{"compound": "orthorhombic La2RhNi8Al", "space_group": "Cmmm", "system": "neutral missing nickel atom (next to 1 Al, 3 La, 7 Ni and 1 Rh), 36-atom supercell", "method": "r2SCAN+rVV10", "DOS near EF (about ±0.4 eV) [states/eV per atom]": 0.936}
{"compound": "ZnPbTi4N2", "space_group": "P-6m2", "system": "O substituting for N, 25% O", "method": "r2SCAN+rVV10+SOC", "DOS near EF (about ±0.4 eV) [states/eV per atom]": 0.596}
{"compound": "Hf8C5N3", "space_group": "R-3m", "system": "neutral C vacancy (site 2 of 3), 32-atom cell", "method": "r²SCAN", "DOS near EF (about ±0.4 eV) [states/eV per atom]": 0.213}
{"compound": "A15 wolfram", "system": "substitutional hafnium (12-fold site), substitution level 1/32", "method": "vdW-DF-cx", "DOS near EF (about ±0.4 eV) [states/eV per atom]": 0.480}
{"compound": "Fe2S3", "space_group": "R-3c", "method": "LDA", "DOS near EF (about ±0.4 eV) [states/eV per atom]": 0.741}
{"compound": "cubic Y2RuNi", "space_group": "Fm-3m", "system": "neutral missing ruthenium atom, 32-atom supercell", "method": "BLYP", "DOS near EF (about ±0.4 eV) [states/eV per atom]": 0.619}
{"compound": "hexagonal Mg3Y3PtSi2", "space_group": "P-62m", "method": "GGA-PBEsol", "DOS near EF (about ±0.4 eV) [states/eV per atom]": 0.407}
{"compound": "orthorhombic WPt2", "space_group": "Immm", "system": "tin-for-platinum substitution, substitution level 1/18", "method": "r²SCAN", "DOS near EF (about ±0.4 eV) [states/eV per atom]": 0.528}
{"compound": "MnFe4Pt4Ni", "space_group": "P4mm", "method": "GGA-PBEsol", "remark": "not the ground state", "DOS near EF (about ±0.4 eV) [states/eV per atom]": 0.836, "spin polarisation in the vicinity of the Fermi level [%]": -26.66, "highest spin magnetic moment among all atomic sites [μ_B]": 3.414}
{"compound": "monoclinic Y3Co7Ni2", "space_group": "C2/m", "system": "neutral antisite yttrium on the nickel sublattice, 36-atom supercell", "method": "r²SCAN", "DOS near EF (about ±0.4 eV) [states/eV per atom]": 0.867, "spin polarisation in the vicinity of the Fermi level [%]": -52.56, "total spin magnetic moment of the cell [μ_B]": 26.78, "highest spin magnetic moment among all atomic sites [μ_B]": 1.698}
{"compound": "monoclinic Sc4AuSeS2", "space_group": "P2/m", "method": "mBEEF", "DOS near EF (about ±0.4 eV) [states/eV per atom]": 0.545}
{"compound": "tetragonal Zr2CrIr2CuAl2", "space_group": "P-4m2", "system": "neutral antisite copper on the iridium sublattice (site 1 of 2), 32-atom supercell", "method": "GGA-PBEsol", "DOS near EF (about ±0.4 eV) [states/eV per atom]": 0.547, "spin polarisation in the vicinity of the Fermi level [%]": -36.93, "total spin magnetic moment of the cell [μ_B]": 7.646, "highest spin magnetic moment among all atomic sites [μ_B]": 1.856}